HSE06 ΔSCF on r2SCAN+rVV10 geometries gives a surface Ga atom (bonded to 3 O, and to N of the adsorbate; 1.6 Å below the adsorbate-free surface's top heavy atom) beside the adsorbed product of the step OH* + N2H4 → NHNH2* + H2O on hydroxylated β-Ga2O3(010), with 5.8 terminal OH and 5.8 bridging OH per nm² (coverage 0.73 per nm²) (remark: its lab check passed, but had no case like this; the product may have lower forms) an E$_{B}$(Ga 2p3/2) − E$_{B}$(substrate Ga 2p3/2) of -0.16 eV. PBEsol ΔSCF on r2SCAN+rVV10 geometries predicts that a Ga atom (bonded to 3 C, and to N of the surface) of intact adsorbed GaMe3 on clean GaN(10-10) surface (coverage 1.01 per nm²) (remark: not checked against measurements; at best metastable, as a reacted form is lower) has a Ga 2p3/2 core-level shift (CLS) from gallium coordinated to 3 C in an isolated GaMe3 molecule of -2.26 eV.